DFT results

RhPt<sub>8</sub>Al<sub>2</sub> [No. 12], (100)-oriented surface, 13.3 Å thick layer
functional: PET-OMat-S (machine-learned potential)
specific surface energy: 1.8 J m-2

BaSiSe<sub>3</sub> [No. 12], (001)-oriented surface, 5.3 Å thick layer
functional: DFT-HSE06
valence band maximum below the vacuum level: 5.8 eV

Sc<sub>2</sub>In<sub>3</sub>N<sub>5</sub> [No. 160], neutral In vacancy defect (site 1 of 3), 30-atom supercell, referenced to the pure elements
functional: MACE-MPA-0 (machine-learned potential)
formation energy E<sub>f</sub>: 5.0 eV

Y<sub>4</sub>SeS<sub>2</sub> [No. 166], (10-11)-oriented surface, 10.0 Å thick layer
functional: DFT-PBEsol
specific surface energy: 1.2 J m-2

Sc<sub>3</sub>Se [No. 82]
functional: HISS
N(E) within ~0.4 eV of E<sub>F</sub>: 0.784 states/eV per atom

Y<sub>5</sub>InAl<sub>2</sub> [No. 69], neutral Al-on-Y antisite (4-fold site), 32-atom supercell, referenced to the pure elements
functional: DFT-r2SCAN
formation energy E<sub>f</sub>: 0.1 eV

Pd<sub>2</sub>Au<sub>3</sub>Sn<sub>2</sub> [No. 12], (010)-oriented surface, 3.5 Å thick layer
functional: DFT-r2SCAN
remark: doubtful
N(E) within ~0.2 eV of E<sub>F</sub>: 0.411 states/eV per atom

Cs<sub>2</sub>Fe<sub>2</sub>I<sub>5</sub>Br [No. 8]
functional: DFT-HSE06
largest single-site spin moment (m<sub>max</sub>): 3.518 Bohr magnetons

Y<sub>3</sub>AlN<sub>4</sub> [No. 221]
functional: LC-ωPBE
remark: doubtful: it includes the strain energy of another functional's geometry
YN–AlN mixing energy (Fm-3m endmembers as reference): 342.5 meV atom⁻¹

Pd<sub>2</sub>AgSn [No. 123], Au dopant on a Pd site, sublattice concentration 1/16
functional: DFT (LDA)
N(E) within ~0.4 eV of E<sub>F</sub>: 0.467 states/eV per atom

TiSnS<sub>4</sub> [No. 17], Al dopant on a Sn site, sublattice concentration 1/4
functional: DFT-HSE06
computed E<sub>LUMO</sub> − E<sub>HOMO</sub>: 1.284 eV
cell spin magnetic moment: 1 Bohr magnetons
largest single-site spin moment (m<sub>max</sub>): 0.311 Bohr magnetons

orthorhombic ordered Sr0.5Ca0.5Y2O4 [Amm2, #38]
functional: DFT-PBEsol
electron band mass: 0.75 mₑ

BaAgGa<sub>3</sub> [No. 107], neutral Ba vacancy defect, supercell of 25 atoms
functional: DFT-r2SCAN
mean outward relaxation of the nearest neighbours around the defect: -0.051 Å
largest displacement of a host atom: 0.151 Å

Co4Pd3Ni3 [P3m1], Cu substituting for Ni (next to 9 Ni and 3 Pd), 16.7% Cu
functional: DFT-HSE06
N(E) within ~0.4 eV of E<sub>F</sub>: 0.415 states/eV per atom
spin polarization P close to the Fermi level: -42.00 %
cell spin magnetic moment: 22.59 Bohr magnetons
largest single-site spin moment (m<sub>max</sub>): 2.317 Bohr magnetons

In<sub>5</sub>Al<sub>3</sub>As<sub>8</sub> [No. 8], neutral As vacancy defect (site 5 of 8), 32-atom supercell, referenced to the pure elements
functional: DFT (LDA)
remark: doubtful: it includes the strain energy of another functional's geometry
formation energy E<sub>f</sub>: 3.0 eV

tantalum disulfide [No. 166], Nb dopant on a Ta site, sublattice concentration 1/8
functional: BEEF-vdW
N(E) within ~0.4 eV of E<sub>F</sub>: 0.467 states/eV per atom